DFT results

Be on W's site in amorphous Ta40W35Si25, mean over sites by PBEsol on r²SCAN geometries (remark: not checked against measurements; a learned potential made the glass; only 1 site gave a value; sites were chosen for an easy hop of the host's atom) => defect-pair binding energy with a neighbouring V_W (positive: attractive, negative: repulsive) 0.43 eV, energy barrier for hopping into an adjacent W vacancy 2.16 eV, vacancy-assisted diffusion activation energy measured from the W self-diffusion value (difference of migration barriers, less the binding to the vacancy) -1.00 eV
Ta at an W site in a-W₆₄B₂₀N₁₆, averaged over sites by RPBE on r²SCAN geometries (remark: not checked against measurements; a learned potential made the glass; sites were chosen for an easy hop of the host's atom) => defect-pair binding energy with a neighbouring V_W (positive: attractive, negative: repulsive) 0.36 eV, energy barrier for hopping into an adjacent W vacancy 0.51 eV, vacancy-assisted diffusion activation energy measured from the W self-diffusion value (difference of migration barriers, less the binding to the vacancy) -0.60 eV
Li at an W site in a-Ta₄₀W₃₅Si₂₅, averaged over sites by PBEsol on r²SCAN geometries (remark: not checked against measurements; a learned potential made the glass; only 1 site gave a value; sites were chosen for an easy hop of the host's atom) => defect-pair binding energy with a neighbouring V_W (positive: attractive, negative: repulsive) 0.10 eV, energy barrier for hopping into an adjacent W vacancy 1.40 eV, vacancy-assisted diffusion activation energy measured from the W self-diffusion value (difference of migration barriers, less the binding to the vacancy) -1.43 eV